DFT results

- perovskite CaTiO₃ with 2 Na substituting for Ca and 1 O vacancy per 8 formula units, lowest arrangement found, stress-free, space group P1, pseudocubic axes a ≤ b ≤ c, single domain at 0 K and fixed strain: r²SCAN+rVV10 with PBEsol's Born charges and ε∞ (remark: this method missed its lab check; the perovskite cell's tilts and polarity may come from its cation order; the cell is polar, so this may be a frozen ferroelectric's response; its force constants are noisier than usual; r2SCAN+rVV10 overestimates undoped CaTiO3's permittivity) avg. static dielectric constant κ 96.3, static κ along the a axis 88.1, static dielectric constant along b 60.4, static dielectric constant along c 140
- m-HfO₂, S-Ba pair (S_O–Ba_Hf), charge +4, at a 3-fold site of O, C1 symmetry: DFT-r2SCAN mean S–O distance (defect S to 3 O neighbours) 1.551 Å, net spin magnetic moment 0 μB
- Al(CH₃)₂Cl adsorbed on the Al/Ru termination of RuAl(110): rev-vdW-DF2 (remark: this method missed its lab check; some starts fell apart, so it may be short-lived) adsorption energy, with more negative values meaning stronger binding -1.94 eV, E_f (vs. Al(s), CH₄(g), HCl(g), H₂(g)) -1.79 eV
- 4H-SiC, substitutional vanadium on the Si site neighboring a C-on-Si antisite, 4H polytype, charge +1, on the Si site with 4 C at 1.88 to 1.89 Å and the Si site with 4 C at 1.89 to 1.90 Å, atom: C with 4 C at 1.66 to 1.67 Å, part of the defect: PBEsol ΔSCF on r²SCAN geometries (remark: such values missed their lab check) C 1s core-level shift with respect to the site-averaged pristine bulk value 3.63 eV
- wurtzite GaN (P63mc), K on Ga's site, charge -1, spin 1/2, about Cs symmetry, nucleus: Ga with 4 N at 1.93 to 1.94 Å, 1.94 Å from the atom with the most spin, mean of 2 alike: DD-PBE0 on HSE06 geometries ⁶⁹Ga nuclear quadrupole coupling eQV_zz/h 16.5 MHz, site spin magnetisation (Voronoi-cell integration) -0.007 electrons
- TiN (Fm-3m), ordered alloy with Cl substituting for 1 of 8 N atoms, neutral Ti8N7Cl cell of symmetry Fm-3m, in tension along [100], other stresses relaxed: DFT-PBEsol true axial stress σ_t under 1% tensile strain 4.94 GPa, true axial stress σ_t under 2.5% tensile strain 11.3 GPa, true axial stress σ_t under 5% tensile strain 19.1 GPa, true axial stress σ_t under 7.5% tensile strain 23.7 GPa, true axial stress σ_t under 10% tensile strain 26.0 GPa, true axial stress σ_t under 12.5% tensile strain 27.2 GPa
- amorphous In-Ga-Zn oxide (In:Ga:Zn = 1:3:6), Ga atom (bonded to 4 O at 1.82 to 1.86 Å) (the lower in coupling of 2 such), defect-free, quenched sample 7: HSE06 on r²SCAN geometries (remark: such values missed their lab check; a learned potential made the glass) C_Q (e²qQ/h) of ⁷¹Ga 11.2 MHz
- Mg-doped BAs (F-43m, 5.7×10²⁰ cm⁻³, 1.56% of B sites substituted), periodic array of neutral dopants, at the undoped r2SCAN lattice, no spin-orbit coupling: DFT-r2SCAN (remark: the same calculation in HSE06 missed its lab check) theoretical energy gap change of the dopant-free host with an equal number of holes in a homogeneous neutralizing background 0.009 eV, optical mass m_opt with the acceptors replaced by host atoms and jellium at the same hole count 0.327 m_e, unscreened Drude plasma frequency of the pure host with equivalent jellium-compensated hole doping 1.55 eV